Computed values

Formula, Case, Theory, Remark, E(pre-reaction complex) − E(empty glass) − E(free molecule) [eV]
organosilicate glass (SiCOH) with two methyl groups to three Si (modelled as Si27C18O45H54), "reaction Si-CH3 + CH3OH → Si-OCH3 + CH4 of one molecule with one Si-CH3 bond, at one 1.84 Å bond picked for a low transition state and for a low product, with the attacked Si bonded to 3 O and 1 C, and the leaving C to 3 H and 1 Si at angles of 109°, 112° and 112° to the bond", r2SCAN+rVV10, not checked against measurements; the glass is a bond-switching model, -0.61